Q: What does r2SCAN+SOC give for LaPdIn2Si (Imm2, no. 44)?
A: The formation enthalpy is -0.63 eV/atom.

Q: What does SevenNet-0 (machine-learned potential) give for Zr3Si (I4/mmm, no. 139)?
A: The formation enthalpy is -0.29 eV/atom.
Experimentally, Zr3Si (P42/n) has a formation enthalpy of -52 kcal/mol (single crystal, 298.15 K).

Task: estimate the GGA-PBEsol result for BePb4S5 (R-3m, no. 166).
Answer: formation enthalpy -0.44 eV/atom

Q: What does HSE give for ordered Ge0.5Sn0.5PbC (I-4m2, no. 119)?
A: The formation enthalpy is 1.07 eV/atom.

Q: What does GGA-PBEsol give for Na2YBiO4 (P2/m, no. 10)?
A: The formation enthalpy is -2.10 eV/atom.

Task: estimate the PET-OMAD-S (machine-learned potential) result for K3Cu3As2 (R-3m, no. 166).
Answer: formation enthalpy -0.26 eV/atom

Q: What does DFT-LDA give for CdRhPdZn (F-43m, no. 216)?
A: The formation enthalpy is -0.34 eV/atom.

Task: estimate the r2SCAN+D3(BJ)-ATM result for RbKMgGeO4 (I-4, no. 82).
Answer: formation enthalpy -2.21 eV/atom

Task: estimate the LAK result for SrNi2Ga3 (P6/mmm).
Answer: formation enthalpy -0.36 eV/atom

Task: estimate the GGA-PBEsol result for LuCo4Au (F-43m).
Answer: formation enthalpy -0.18 eV/atom

Task: estimate the r2SCAN+SOC result for Cu5Sn (C2, no. 5) (remark: doubtful: it includes the strain energy of another functional's geometry).
Answer: formation enthalpy 0.05 eV/atom

Q: What does DFT-LDA give for FeNi7 (Fm-3m, no. 225)?
A: The formation enthalpy is -0.02 eV/atom.